Q: What does PET-OMat-S (machine-learned potential) give for Pb3 Si11 (space group I-4m2, tetragonal) (remark: metallic, and in good metals electrons carry most of the heat; the lattice part leaves out scattering by electrons, so may be too high)?
A: The lowest optical phonon at the zone centre (negative if imaginary) is 33.86 cm⁻¹, the mean lattice thermal conductivity at 300 K is 15.73 W/(m K), the lattice thermal conductivity across the c axis at 300 K is 21.08 W/(m K) and the mean lattice thermal conductivity at 300 K with a single isotope of each element is 16.15 W/(m K).

Q: What does AM05 give for Li3NbO4 (trilithium niobate) (space group I-42m, tetragonal)?
A: The lowest optical phonon at the zone centre (negative if imaginary) is 241.7 cm⁻¹.

Q: What does hybrid DFT (HSE06) give for Ba1 Ga3 Mg1 (space group I-4m2, tetragonal)?
A: The lowest optical phonon at the zone centre (negative if imaginary) is 82.08 cm⁻¹.

Q: What does DFT-PBEsol give for Hf1 Pd1 Rh1 Sn1 (space group F-43m, cubic)?
A: The lowest optical phonon at the zone centre (negative if imaginary) is 67.51 cm⁻¹.

Q: What does DFT (r2SCAN) give for ordered Ba0.5Sr1.5MgAs2 (space group Cm, monoclinic) (under uniaxial strain of +0.75% in the [001] direction)?
A: The lowest optical phonon at the zone centre (negative if imaginary) is 67.83 cm⁻¹, the mean electronic relative permittivity is 7.614 and the long-wavelength refractive index (mean over directions) is 2.759.

Q: What does DFT (r2SCAN) give for InGa3As4 (space group Pmm2) (+1% biaxial strain in the (010) plane)?
A: The lowest optical phonon at the zone centre (negative if imaginary) is 59.26 cm⁻¹.

Q: What does hybrid DFT (HSE06) give for Ge2 La1 Mg1 (space group P4/mmm, tetragonal) (keeping the MgLaSn2 lattice)?
A: The lowest optical phonon at the zone centre (negative if imaginary) is -61.42 cm⁻¹.

Task: estimate the DFT-PBEsol result for Ga1 Ni1 Ta1 (space group F-43m, cubic) ((001) plane strained biaxially by +1%).
Answer: lowest optical phonon at the zone centre (negative if imaginary) 195.0 cm⁻¹

Task: estimate the DFT-PBEsol result for Cu1 Ge2 Pd1 Sc1 (space group I-4m2, tetragonal) ((001) plane strained biaxially by -3.6%).
Answer: lowest optical phonon at the zone centre (negative if imaginary) 98.01 cm⁻¹

Q: What does DFT (LDA) give for ordered In0.5Al0.5Sb (space group R3m, rhombohedral)?
A: The lowest optical phonon at the zone centre (negative if imaginary) is 30.14 cm⁻¹.

Task: estimate the DFT-PBEsol result for As1 Au1 C2 Hf4 (space group P-6m2, hexagonal).
Answer: lowest optical phonon at the zone centre (negative if imaginary) 56.77 cm⁻¹, resistivity from phonons at 300 K (in the basal plane) 23.21 μΩ cm, resistivity from phonons at 300 K (along c) 184.1 μΩ cm, electron-phonon coupling constant λ 0.407 and electrons' mean free path at 300 K 5.609 nm

Task: estimate the r²SCAN+rVV10 result for ordered TiS0.4Se1.2Te0.4 (space group P3m1, trigonal) (under biaxial strain of +2% in the (0001) plane, other dimensions fixed).
Answer: lowest optical phonon at the zone centre (negative if imaginary) 14.39 cm⁻¹

Q: What does rVV10 give for HfTiTe6 (space group Pm)?
A: The lowest optical phonon at the zone centre (negative if imaginary) is 31.87 cm⁻¹.

Task: estimate the hybrid DFT (HSE06) result for α-quartz SiO2 (space group P3221) (+2.25% shear strain between [1-100] and [0001]).
Answer: lowest optical phonon at the zone centre (negative if imaginary) 116.6 cm⁻¹

Task: estimate the DFT (LDA) result for As1 Ba1 O6 Sb1 (space group P312, trigonal) (at 4 gigapascals).
Answer: lowest optical phonon at the zone centre (negative if imaginary) 109.3 cm⁻¹

Task: estimate the optB88-vdW result for CdI2-type silicon(IV) sulfide (space group P-3m1, trigonal) (under uniaxial strain of +0.5% in the [11-20] direction).
Answer: lowest optical phonon at the zone centre (negative if imaginary) 224.4 cm⁻¹

Task: estimate the hybrid DFT (HSE06) result for ilmenite-type MnNiO3 (space group R-3) (-3% biaxial strain in the (0001) plane, other dimensions held).
Answer: lowest optical phonon at the zone centre (negative if imaginary) 214.6 cm⁻¹

Task: estimate the MACE-MPA-0 (machine-learned potential) result for inverse perovskite Sr3SnO.
Answer: lowest optical phonon at the zone centre (negative if imaginary) 76.76 cm⁻¹

Task: estimate the MACE-MPA-0 (machine-learned potential) result for La3P2S (space group P-3m1).
Answer: lowest optical phonon at the zone centre (negative if imaginary) 75.04 cm⁻¹

Task: estimate the PET-OMAD-S (machine-learned potential) result for Bi1 Ga2 In1 P2 (space group Cm, monoclinic).
Answer: lowest optical phonon at the zone centre (negative if imaginary) 49.70 cm⁻¹

Task: estimate the DFT (LDA) result for InGaSe2 (space group P3m1).
Answer: lowest optical phonon at the zone centre (negative if imaginary) 15.96 cm⁻¹

Q: What does DFT-PBEsol give for Cl1 S3 Tl1 (space group R3m, rhombohedral)?
A: The lowest optical phonon at the zone centre (negative if imaginary) is -85.23 cm⁻¹, the mean electronic relative permittivity is 5.528 and the long-wavelength refractive index (mean over directions) is 2.351.

Q: What does DFT (r2SCAN) give for Mg2 O6 Sc1 Ta1 (space group R3, rhombohedral) ((0001) plane strained biaxially by +0.75%)?
A: The lowest optical phonon at the zone centre (negative if imaginary) is 195.1 cm⁻¹, the mean electronic relative permittivity is 4.008, the long-wavelength refractive index (mean over directions) is 2.002 and the birefringence (extraordinary less ordinary index) is -0.039.

Task: estimate the DFT-PBEsol result for Br1 F3 Pd1 Rb2 (space group Amm2, orthorhombic).
Answer: lowest optical phonon at the zone centre (negative if imaginary) 48.81 cm⁻¹, mean electronic relative permittivity 2.805 and long-wavelength refractive index (mean over directions) 1.675